Calculated properties

Crystal & System & Theory & Remark & O 1s core-level binding energy (CLBE, from the surface's pre-adsorption vacuum level, aligned to one measured peak) [eV] & O 1s core-level shift with respect to the substrate line [eV] & Initial-state term of ΔE$_{B}$(O 1s) relative to the substrate line [eV] & ΔBE_final(O 1s) vs. substrate peak [eV] \\
\hline
HfO$_{2}$(001) (monoclinic, fluorinated, bridging F: 7.6 nm⁻²) & O atom (in C6H15O3Si; bonded to C and Si; one of 2 alike) of reacted Si(OEt)4 (split into C6H15O3Si (on Hf and O) and C2H5O (on Hf)), θ = 0.95 nm⁻² & r2SCAN ΔSCF on r2SCAN+rVV10 geometries & its lab check passed, but had no case like this; one of several forms of this termination; the surface is metastable, as it has a lower form; other products may be lower & 537.94 & 1.50 & 0.03 & 1.47 \\
α-quartz SiO$_{2}$(10$\bar{1}$0) (vicinal silanol density 7.6 nm⁻²) & surface O atom (bonded to Si, and to W of the adsorbate; 0.1 Å above the adsorbate-free surface's top heavy atom) beside the adsorbed product of the step O-H* + WF6 → O-WF5* + HF, θ = 0.76 nm⁻² & r2SCAN ΔSCF on r2SCAN+rVV10 geometries & its lab check passed, but had no case like this; the product may have lower forms & 538.57 & 0.46 & 1.13 & -0.67 \\